Computed values

2H-LiNbS2, -1.5% uniaxial strain along [0001]
functional: r²SCAN+rVV10
calculated direct band gap: 1.688 eV